First-principles data

| crystal | system | functional | remark | result |
|---|---|---|---|---|
| hydroxylated (-111) surface of monoclinic ZrO<sub>2</sub>, with 4.5 bridging OH groups per nm² | reaction [C2H3O2]* + MoO2Cl2 → Cl* + [C2H3O2]MoO2Cl* at a full inhibitor layer of acetic acid (bound by AcOH + OH* → C2H3O2* + H2O; 4.5 per nm²), less one molecule per cell,, 1.33 nm² cell | ωB97M-V//r2SCAN+rVV10 | not checked against measurements; from a constrained structure, not a true saddle; the constraint may raise the top | transition-state energy referenced to the reactants at infinite separation -0.29 eV; activation barrier relative to the adsorbed state 1.95 eV |
| clean NiAl(110) | surface Ni atom (bonded to 6 Al and 4 Ni, and to Mo of the adsorbate; 0.1 Å below the adsorbate-free surface's top heavy atom; one of 2 alike) beside reacted Mo(CO)6 (split into C5MoO5 (on Al and Ni) and CO (on Ni)), coverage 1.08 per nm² | RPBE ΔSCF on r2SCAN+rVV10 geometries | its lab check passed, but had no case like this; other products may be lower | Ni 2p3/2 core-electron binding energy (CEBE) from E<sub>F</sub> on a scale anchored to one measured line 852.58 eV; Ni 2p3/2 chemical shift referenced to the substrate's own Ni 2p3/2 line -0.29 eV |